Crystal, Symmetry, System, Theory, Result, experiment
TaPd3, "Pm-3m, no. 221", -, DFT-PBEsol, softest optical mode frequency at q = 0 (negative if unstable) 111.9 cm⁻¹, -
6H-CdI2, P-3m1, -, PBE+D3(BJ), softest optical mode frequency at q = 0 (negative if unstable) 13.32 cm⁻¹, -
β-copper(I) chloride, -, "under uniaxial strain of +1.6% in the [1-100] direction, other dimensions fixed", GFN1-xTB (tight binding), softest optical mode frequency at q = 0 (negative if unstable) 52.18 cm⁻¹, -
NiCoB2, "Pmn2_1, no. 31", -, PET-OMat-S (machine-learned potential), softest optical mode frequency at q = 0 (negative if unstable) 186.4 cm⁻¹, -
tetragonal molybdenum digermanide, -, -, DFT-PBEsol, softest optical mode frequency at q = 0 (negative if unstable) 194.1 cm⁻¹, -
diniobium carbide, "P-3m1, no. 164", (0001) in-plane biaxial strain of -0.5%, MACE-MPA-0 (machine-learned potential), softest optical mode frequency at q = 0 (negative if unstable) 154.6 cm⁻¹, -
gallium phosphide, "R-3m, no. 166", (11-20) in-plane biaxial strain of -1%, r2SCAN+D4, softest optical mode frequency at q = 0 (negative if unstable) 73.00 cm⁻¹; one-third of the trace of the high-frequency dielectric tensor 10.82; n∞ (orientational average) 3.290, "unstrained GaP (F-43m): electronic permittivity 9.07, refractive index 3.31 (typical value)"
AuAlTe2, "P-3m1, no. 164", -, DFT-r2SCAN, softest optical mode frequency at q = 0 (negative if unstable) 48.10 cm⁻¹, -
MnFeCoNi, "P4mm, no. 99", -, PET-OMat-S (machine-learned potential), softest optical mode frequency at q = 0 (negative if unstable) 152.7 cm⁻¹, -
rock-salt ZrC, Fm-3m, +4.5% uniaxial strain along [001], PET-MAD-S 1.6 (machine-learned potential), softest optical mode frequency at q = 0 (negative if unstable) 267.3 cm⁻¹, -
ordered Ge0.25Si0.75, "P3m1, no. 156", "under uniaxial strain of +1.6% in the [0001] direction, other dimensions fixed", MACE-MPA-0 (machine-learned potential), softest optical mode frequency at q = 0 (negative if unstable) 117.1 cm⁻¹, -
Ti2MnIr, P4/mmm, -, SevenNet-l3i5 (machine-learned potential), softest optical mode frequency at q = 0 (negative if unstable) 113.8 cm⁻¹, -